{"formula": "rhombohedral Ca4Ag2ZnGa", "sg": "R-3m", "case": "Cd replacing Ag, substituted fraction x = 1/8", "xc": "r2SCAN meta-GGA", "ΔE_sub [eV]": -0.3}
{"formula": "cubic barium yttrium oxide", "sg": "Fd-3m", "case": "Rb replacing Ba, substituted fraction x = 1/8", "xc": "HSE06 hybrid DFT", "remark": "doubtful: the run may have ended in a false, metastable or unconverged electronic or spin state", "ΔE_sub [eV]": 5.7}
{"formula": "hexagonal FrYO2", "sg": "P63/mmc", "case": "S replacing O, substituted fraction x = 1/16", "xc": "mBEEF", "remark": "doubtful: it includes the strain energy of another functional's geometry", "ΔE_sub [eV]": 1.9}
{"formula": "cubic niobium-tin", "case": "Pd replacing Nb, substituted fraction x = 1/24", "xc": "SOGGA", "remark": "doubtful: it includes the strain energy of another functional's geometry", "ΔE_sub [eV]": -0.7}
{"formula": "monoclinic copper germanium telluride", "sg": "Cc", "case": "Bi replacing Ge, substituted fraction x = 1/6", "xc": "PET-OMat-S (machine-learned potential)", "ΔE_sub [eV]": 0.3}
{"formula": "tetragonal Mg6GaAl", "sg": "P4/mmm", "case": "Ge replacing Al, substituted fraction x = 1/4", "xc": "DFT (PBEsol)", "ΔE_sub [eV]": -0.5}
{"formula": "orthorhombic Ba2AuIn4Ge3", "sg": "C222", "case": "Ga replacing Ge (4-fold site), substituted fraction x = 1/9", "xc": "DFT (PBEsol)", "ΔE_sub [eV]": -0.2}
{"formula": "orthorhombic ScAgTiS4", "sg": "Imma", "case": "Ga replacing Ti, substituted fraction x = 1/4", "xc": "r2SCAN+D3(BJ)-ATM", "ΔE_sub [eV]": 3.4}
{"formula": "rhombohedral InAl2P3", "sg": "R3", "case": "Pb replacing Al (site 1 of 2), substituted fraction x = 1/16", "xc": "SevenNet-0 (machine-learned potential)", "ΔE_sub [eV]": 2.2}
{"formula": "ScO2", "sg": "C2/m", "case": "Mg substituting for Sc, 1 in 8", "xc": "HSE06 hybrid DFT", "remark": "doubtful: it includes the strain energy of another functional's geometry", "ΔE_sub [eV]": 5.5}
{"formula": "monoclinic Al8PAs3Sb4", "sg": "Pm", "case": "In replacing Al (site 7 of 8), substituted fraction x = 1/16", "xc": "HSE06 hybrid DFT", "ΔE_sub [eV]": 0.5}
{"formula": "trigonal SrCu2SnSb2", "sg": "P-3m1", "case": "P replacing Sb, substituted fraction x = 1/8", "xc": "PET-OMAD-S (machine-learned potential)", "ΔE_sub [eV]": -0.3}
{"formula": "A15 Mo3Pt", "case": "Ni replacing Pt, substituted fraction x = 1/8", "xc": "r2SCAN+rVV10", "ΔE_sub [eV]": 0.6}
{"formula": "orthorhombic GaAl6P4As3", "sg": "Imm2", "case": "Ge replacing P (site 2 of 2), substituted fraction x = 1/8", "xc": "SevenNet-0 (machine-learned potential)", "ΔE_sub [eV]": 1.4}
{"formula": "hexagonal Mg9Si5", "sg": "P63/m", "case": "Zn replacing Mg (4-fold site), substituted fraction x = 1/18", "xc": "HSE06 hybrid DFT", "ΔE_sub [eV]": 0.3}
{"formula": "V3P", "sg": "Pm-3n", "case": "As substituting for P, 1 in 8", "xc": "r2SCAN+SOC", "ΔE_sub [eV]": 0.8}
{"formula": "monoclinic PdSn4", "sg": "C2/m", "case": "Pb replacing Sn (site 3 of 3), substituted fraction x = 1/24", "xc": "DFT (PBEsol)", "ΔE_sub [eV]": 0.2}
{"formula": "monoclinic In2Ti2O7", "sg": "C2/m", "case": "P replacing O (2-fold site), substituted fraction x = 1/21", "xc": "DFT (PBEsol)", "ΔE_sub [eV]": 6.8}
{"formula": "hexagonal sodium diselenide", "sg": "P63/mmc", "case": "As replacing Se, substituted fraction x = 1/16", "xc": "HSE06 hybrid DFT", "remark": "doubtful: it includes the strain energy of another functional's geometry", "ΔE_sub [eV]": 1.9}
{"formula": "thortveitite-type Mn2P2O7", "sg": "C2/m", "case": "Au substituting for Mn, 1 in 8", "xc": "DFT (PBEsol)", "remark": "not the ground state", "ΔE_sub [eV]": 3.6}
{"formula": "tetragonal In2CuMnS4", "sg": "I-42m", "case": "Tl replacing In, substituted fraction x = 1/8", "xc": "rMS-RPBEl", "remark": "doubtful: it includes the strain energy of another functional's geometry", "ΔE_sub [eV]": -0.6}
{"formula": "arsenic triselenide", "case": "Br replacing Se (3-fold site) in a sheet, substituted fraction x = 1/27", "xc": "r2SCAN meta-GGA", "remark": "doubtful: the cells may differ in a second way, such as a distortion that only some of them made, so their differences needn't come from the stated change", "ΔE_sub [eV]": -0.3}
{"formula": "NaFeS2O8", "sg": "C2/m", "case": "Mn substituting for Fe, 1 in 4", "xc": "r2SCAN+rVV10", "remark": "not the ground state; doubtful: it includes the strain energy of another functional's geometry", "ΔE_sub [eV]": -0.9}
{"formula": "Bi3InS6", "sg": "Cm", "case": "Zn substituting for Bi (site 3 of 3), 1 in 9", "xc": "r2SCAN+rVV10", "ΔE_sub [eV]": 0.4}
{"formula": "rhombohedral Hf2Nb2TiC5", "sg": "R3m", "case": "Ag replacing Ti, substituted fraction x = 1/4", "xc": "vdW-DF2", "remark": "doubtful: it includes the strain energy of another functional's geometry", "ΔE_sub [eV]": 7.0}
{"formula": "monoclinic Ti3Nb3Ge4", "sg": "C2", "case": "Si replacing Ge (site 1 of 3), substituted fraction x = 1/12", "xc": "r2SCAN meta-GGA", "ΔE_sub [eV]": -0.3}
{"formula": "monoclinic BaSbGaS4", "sg": "P21/m", "case": "Ge replacing Ga, substituted fraction x = 1/4", "xc": "HSE06 hybrid DFT", "remark": "doubtful: it includes the strain energy of another functional's geometry", "ΔE_sub [eV]": 2.3}
{"formula": "AlB2-type yttrium diboride", "sg": "P6/mmm", "case": "Ta replacing Y, substituted fraction x = 1/8", "xc": "WC", "ΔE_sub [eV]": -0.7}
{"formula": "Bi2STeI2", "case": "Se substituting for I (site 2 of 2) in a sheet, 1 in 12", "xc": "vdW-DF-cx", "remark": "doubtful: it includes the strain energy of another functional's geometry", "ΔE_sub [eV]": 1.6}
{"formula": "tetragonal Hf9TiIn2", "sg": "P4/mmm", "case": "Ta replacing Hf (site 2 of 4), substituted fraction x = 1/18", "xc": "DFT-LDA", "remark": "doubtful: it includes the strain energy of another functional's geometry", "ΔE_sub [eV]": 0.5}
{"formula": "Rh4Ge3Si", "sg": "Pm", "case": "Pb substituting for Ge (site 3 of 3), 1 in 12", "xc": "optB88-vdW", "remark": "doubtful: it includes the strain energy of another functional's geometry", "ΔE_sub [eV]": 1.2}
{"formula": "Y4Rh", "sg": "I-42d", "case": "Co substituting for Rh, 1 in 6", "xc": "MACE-MPA-0 (machine-learned potential)", "remark": "doubtful", "ΔE_sub [eV]": 1.3}